Q: What does r²SCAN molecular dynamics give for the recoil ejection of H from the surface of surface obtained by adding 5.1 HBr units per nm² to clean Si(100) with p(2×2) dimer buckling (one trajectory with 3.932 eV imparted along the outward normal to H lying 1.07 Å below the uppermost atom and held to the surface by 1 H-Si bond, 1.18 nm² surface cell at 0 K)?
A: The elevation of H relative to its starting height at an elapsed time of 2.04 fs is 0.53 Å, the elevation of H relative to its starting height at an elapsed time of 4.53 fs is 1.05 Å, the elevation of H relative to its starting height at an elapsed time of 8.01 fs is 1.52 Å, the elevation of H relative to its starting height at an elapsed time of 14.46 fs is 2.01 Å, the elevation of H relative to its starting height at an elapsed time of 54.9 fs is 2.51 Å and the elevation of H relative to its starting height at an elapsed time of 72.96 fs is 3.03 Å.